Computed values

CdPb4STe4 (space group R-3m, No. 166) / r2SCAN meta-GGA / harmonic mean of the directional hole effective masses 0.262 mₑ
Mg2Hg2S3Te (space group Cmmm) / r2SCAN meta-GGA / electronic DOS in a window of about ±0.2 eV centered on the Fermi energy 0.181 states/eV per atom / GH 29.58 GPa / VRH Young's modulus 77.69 GPa / ν_VRH 0.313 / vL (polycrystal) 4.112 km s⁻¹ / shear sound speed (polycrystalline) 2.144 km s⁻¹
AuB4Ba2Co2Rh (space group C222, No. 21) / DFT (PBEsol) / compression modulus 98 GPa
NaLu2NbO6 (space group R3) / HSE06 hybrid DFT / stiffness matrix element C33 157.6 GPa / stiffness matrix element C44 54.41 GPa / ν_VRH 0.270 / vL (polycrystal) 5.174 km s⁻¹ / shear sound speed (polycrystalline) 2.905 km s⁻¹ / Debye temperature ΘD from the average sound velocity 406.8 K
CuIrMg4 (space group I422, No. 97) / AM05 / electronic DOS in a window of about ±0.2 eV centered on the Fermi energy 0.233 states/eV per atom
Cu2S3TeY2 (space group Cm, No. 8) / HSE06 hybrid DFT / calculated VBM–CBM gap 1.31 eV
GeO4Ti (space group Cc, No. 9), -2% biaxial strain in the (100) plane / HSE06 hybrid DFT / mean atomic volume 20.7 A^3/atom
Al3AsP2 (space group I-4m2, No. 119) / AM05 / calculated VBM–CBM gap 1.42 eV